First-principles data

AlMe3 adsorbed on GaN(0001), with NH2 on three in four of the top Ga atoms and NH3 on the rest, coverage 0.95 per nm², intact by HSE06-D3//r2SCAN+rVV10 (remark: not checked against measurements; the slab has an unscreened polarization field) → adsorption energy (against half a free Al2Me6 molecule) -0.65 eV
AlCl₃ adsorbate on the clean (110) face of rutile-structured TiO₂, coverage 0.87 per nm², intact by r2SCAN+rVV10 (remark: not checked against measurements; depends on the slab's thickness) → adsorption energy (against half a free Al2Cl6 molecule) -1.89 eV
bare GaSb(110), reaction GaCH3(g) → GaCH3* (adsorption of a growth species), 1.58 nm² cell by HSE06-D3(BJ)//r2SCAN+rVV10 (remark: not checked against measurements) → adsorption energy (negative if bound) -1.86 eV
clean Si(001)-(2×1) surface with Ge as the topmost atomic layer, reaction GaCl(g) → GaCl* (adsorption of a growth species), 2.36 nm² cell by r2SCAN+rVV10 (remark: not checked against measurements) → adsorption energy (negative if bound) -1.51 eV
AlCl3 adsorbed on AlN(10-10), with one F on each top Al and one H on each top N, coverage 1.08 per nm², intact by HSE06-D3//r2SCAN+rVV10 (remark: not checked against measurements) → adsorption energy (against half a free Al2Cl6 molecule) -0.75 eV
atomic O on the ferromagnetic Co(0001) surface, 2.1 O atoms/nm², most stable site by r2SCAN+rVV10 on rescaled rev-vdW-DF2 geometries (remark: the same calculation in rev-vdW-DF2 missed its lab check on pure metals) → adsorption energy (O taken from gaseous H2O minus H2, negative if exothermic) -0.38 eV
one Ar atom on free-standing graphene with a six-atom hole (one ring) whose 6 rim atoms each carry one H by RPBE-D3(0) on r2SCAN+rVV10 geometries (remark: r2SCAN+rVV10 missed its lab check on the few such cases measured) → adsorption energy (in its physisorption well, negative if bound) -0.114 eV
one He atom on free-standing graphene with a 21.8° tilt boundary of pentagons and heptagons by rev-vdW-DF2 on r2SCAN+rVV10 geometries (remark: r2SCAN+rVV10 missed its lab check on the few such cases measured) → adsorption energy (in its physisorption well, negative if bound) -0.023 eV
AlCl₃ adsorbed on the bare (111) facet of Ni, coverage 1.20 per nm², intact by vdW-DF2 (remark: the same calculation in r2SCAN+rVV10 missed its lab check; at best metastable, as a reacted form is lower in r2SCAN+rVV10) → adsorption energy (against half a free Al2Cl6 molecule) -0.57 eV
AlMe2Cl adsorbed on a free monolayer of MoS2, coverage 0.72 per nm², intact by RPBE-D3//r2SCAN+rVV10 (remark: not checked against measurements) → adsorption energy (against half a free [AlMe2Cl]2 molecule) -0.05 eV
AlMe3 adsorbed on bare TaC(100), coverage 0.78 per nm², intact by rev-vdW-DF2 (remark: the same calculation in r2SCAN+rVV10 missed its lab check) → adsorption energy (against half a free Al2Me6 molecule) -1.46 eV
O/Ta(110), 1.6 O atoms/nm², most stable site by BEEF-vdW on rescaled rev-vdW-DF2 geometries (remark: the same calculation in rev-vdW-DF2 missed its lab check on pure metals) → adsorption energy (O taken from gaseous H2O minus H2, negative if exothermic) -2.63 eV
atomic C on the Co/Si-terminated CoSi2(110) surface, 1.2 C atoms/nm², most stable site by BEEF-vdW on rescaled rev-vdW-DF2 geometries (remark: the same calculation in rev-vdW-DF2 missed its lab check on pure metals) → adsorption energy (C taken from gaseous CH4 minus 2 H2, negative if exothermic) 2.42 eV
one Xe atom on free-standing monolayer h-BN with a triangular nine-atom hole (six B and three N) whose 9 rim atoms each carry one H by RPBE-D3(0) on r2SCAN+rVV10 geometries (remark: r2SCAN+rVV10 missed its lab check on the few such cases measured) → adsorption energy (in its physisorption well, negative if bound) -0.200 eV
AlCl3 adsorbed on zinc-blende ZnS(110), with one H2S for each top Zn, a third of them split into SH and H, coverage 0.82 per nm², intact by HSE06-D3//r2SCAN+rVV10 (remark: not checked against measurements) → adsorption energy (against half a free Al2Cl6 molecule) -1.06 eV
N₂/graphene (one molecule, free-standing sheet, one C6 ring missing, 6 rim C replaced by O) by RPBE-D3(0) on r2SCAN+rVV10 geometries (remark: r2SCAN+rVV10 missed its lab check on the few such cases measured) → adsorption energy (in its physisorption well, negative if bound) -0.128 eV
H/Ir(111), 1.7 H atoms/nm², most stable site by r2SCAN+rVV10 on rescaled rev-vdW-DF2 geometries (remark: the same calculation in rev-vdW-DF2 missed its lab check on pure metals) → adsorption energy (H taken from gaseous ½ H2, negative if exothermic) -0.58 eV
atomic S on the Rh(111) surface, 1.8 S atoms/nm², most stable site by r2SCAN+rVV10 on rescaled rev-vdW-DF2 geometries (remark: the same calculation in rev-vdW-DF2 missed its lab check on pure metals; the slab may have a lower magnetic state) → adsorption energy (S taken from gaseous H2S minus H2, negative if exothermic) -2.51 eV
AlMe3 adsorbed on hydroxylated tetragonal SrTiO3(001), SrO-ended, with 3.3 OH that bridge two Sr and 3.3 lattice OH per nm², coverage 0.83 per nm², intact by RPBE-D3//r2SCAN+rVV10 (remark: not checked against measurements; the real surface's reconstruction is left out; the surface is metastable, as it has a lower form; a bond of the surface opens) → adsorption energy (against half a free Al2Me6 molecule) -1.76 eV
AlMe3 adsorbed on amorphous SiO2 with 4.1 Si-CH3 per nm², coverage 0.69 per nm², intact by rev-vdW-DF2//r2SCAN+rVV10 (remark: not checked against measurements; one small patch, and a learned potential made the glass; at best metastable, as a reacted form is lower in r2SCAN+rVV10) → adsorption energy (against half a free Al2Me6 molecule) -0.26 eV
H-covered InP(001)-2×2, reaction InCl(g) → InCl* (adsorption of a growth species), one H on each dimer, 1.39 nm² cell by rev-vdW-DF2//r2SCAN+rVV10 (remark: not checked against measurements) → adsorption energy (negative if bound) -0.94 eV
AlCl₃ adsorbate on non-crystalline HfO₂ with an areal density of 6.7 OH groups per nm², coverage 0.84 per nm², intact by RPBE-D3//r2SCAN+rVV10 (remark: not checked against measurements; one small patch, and a learned potential made the glass; a bond of the surface opens) → adsorption energy (against half a free Al2Cl6 molecule) -1.90 eV
AlMe2Cl adsorbed on fluorinated α-Al2O3(0001), with 15.3 bridging F per nm², coverage 0.73 per nm², intact by RPBE-D3//r2SCAN+rVV10 (remark: not checked against measurements) → adsorption energy (against half a free [AlMe2Cl]2 molecule) 0.20 eV
Al(CH3)2Cl on mono-Cl-terminated Si(100)-2×1 (one Cl per dimer atom), coverage 0.85 per nm², intact by ωB97M-V//r2SCAN+rVV10 (remark: not checked against measurements; at best metastable, as a reacted form is lower in r2SCAN+rVV10) → adsorption energy (against half a free [AlMe2Cl]2 molecule) 0.25 eV